## Cu2O(100) with a bridging OH density of 5.6 nm⁻², as a model of the native oxide on Cu, reaction C5H7O2* + H* → Hacac at a full inhibitor layer of acetylacetone (enol) (bound by Hacac + OH* → C5H7O2* + H2O; 2.8 per nm²), slab cell with a surface area of 1.43 nm²
HSE06-D3(BJ)//r²SCAN+rVV10 results
remark: r2SCAN+rVV10 missed its lab check on layers' densities and losses; the saddle may be that of another motion
Ea: 2.37 eV